Within r²SCAN, ordered PtS₀.₇₅Se₀.₇₅Te₀.₅ (Pm, no. 6) (-1.6% uniaxial strain along [010]) is found to have a density of electronic states g(E) within roughly 0.4 eV on either side of the Fermi level of 0.183 states/eV per atom.